First-principles data

a free-standing (10-10) film of 6 cation layers cut from wurtzite (P63mc) ZnO, 2×1 cell, bare, doped with 2 N for O and 1 O vacancy per 34 Å² cell, dopants in the middle layers by LDA on r2SCAN+rVV10 geometries (remark: not checked against measurements; unsure, as the film's gap is nearly or fully closed in r2SCAN+rVV10) => solution energy (taking up NH3 and giving off H2O) 2.833 eV per N, magnitude of the change on doping in the vacuum-level step 0.86 eV
cubic HfC (space group Fm-3m, cubic), chromium diffusion by exchange with a vacancy, Hf-site substitutional–vacancy pair, vacancy also on the Hf site by PBEsol on r2SCAN geometries (remark: not checked against measurements) => solute-vacancy binding energy (positive if they attract) 1.19 eV
the reaction CH3C(CH)CH* → CH3C(C)CH* + H* on Al/Cu-terminated θ-CuAl2(101) by harmonic transition-state theory on rev-vdW-DF2 (remark: this method missed its lab check on barriers; the surface itself rearranges) => log10 of the forward rate constant in s⁻¹ (200 °C) 1.6, log10 of the forward rate constant in s⁻¹ (300 °C) 3.6, log10 of the forward rate constant in s⁻¹ (400 °C) 5.0
α-cristobalite SiO2(101) with 4.9 single silanols per nm², band of the bend of OH bonded to Si (mixed with the Si-O stretch of OH bonded to Si; motion of the slab's own bonds; the lower in wavenumber of 2 such; one mode per cell) at the reacting site before the step Hf-O-H* + ZnEt2 → Hf-O-ZnEt* + C2H6 (earlier: HfCl4 binds at O-H and loses Cl as HCl, then H2O replaces the grafted group's Cl with OH, releasing HCl (three times)), 1.6 nm² cell by r2SCAN+rVV10 => share of the named motion in the band 44 %
HF attack on a Ga(NH2)2(NH3)-NHGa(NH2)2(NH3) cluster representing GaN with Ga–N bond rupture in aqueous medium, extra explicit waters: 3, etchant: 1 M, path: new group binds to the metal first by r2SCAN-D4/SMD//B3LYP-D4 (remark: this method missed its lab check; the change with temperature is unreliable; the metal has fewer neighbors than in many solids, so may react far more easily than its film; the metal may hold too few waters; ωB97M-V's barriers on metals are below measured ones; forms with a further bridge, which can be much lower, were left out) => log10 of the Eyring rate per bond in s⁻¹ (80 °C, 1 mol/L of etchant) 3.9
monoclinic ZrO2, aluminum-tantalum pair (Al_{Zr}–Ta_{Zr}), charge +1, spin 1/2, about C1 symmetry, nucleus: O with 1 Al at 1.85 Å and 2 Zr at 2.05 to 2.17 Å, 2.67 Å from the atom with the most spin by HSE (remark: a lower, rearranged state exists) => isotropic ¹⁷O hyperfine coupling a -7.01 MHz, axial ¹⁷O hyperfine coupling b (A∥ = a + 2b) -6.28 MHz, quadrupole coupling eQVzz/h of ¹⁷O -1.13 MHz, field-gradient asymmetry η 0.34, net spin on the atom (in its Voronoi cell) 0.035 electrons, net s spin on the atom (in its PAW sphere) 0.001 electrons
pristine InP(110), etch step HF(g) → F (on 1 In) + H (on 1 P) (HF splitting its H-F bond, starting over In and P), 1.47 nm² supercell by r2SCAN+rVV10 (remark: charges from the smooth valence density) => total Bader charge of the atoms that came from the gas (at the transition state) -0.45 e, total Bader charge of the atoms that came from the gas (with the products adsorbed) -1.14 e
H2O2* dissociation to 2 OH* on the Ir(111) surface covered with 7.8 CO per nm², 1.03 nm² surface supercell by rev-vdW-DF2 (remark: this method missed its lab check on clean surfaces' barriers; the layer rearranges into a higher form than its reference, and a lower one may exist) => activation barrier from the adsorbed reactant 0.07 eV, reverse activation barrier from the separately adsorbed products 2.23 eV